DFT results

RPBE predicts that interphase-boundary diffusion of B along coincidence-matched Rh(111)/Al-terminated α-Al2O3(0001) (3:1 coincidence cell, rotation angle 30°, Al2O3 strained by -2.2% and -2.2%) (remark: the same calculation in r2SCAN missed its lab check; an idealized interface; the cell's two interfaces act on each other across the thin layer) has a relative stability of substitutional B (energy above the lowest-energy B state there) of 1.05 eV and a relative stability of the B interstitial (energy above the lowest-energy B state there) of 0.00 eV.

RPBE gives B diffusion along the Σ3 (110) twist grain boundary in bcc W (remark: the same calculation in r2SCAN missed its lab check) a relative stability of substitutional B (energy above the lowest-energy B state there) of 1.43 eV and a relative stability of the B interstitial (energy above the lowest-energy B state there) of 0.00 eV.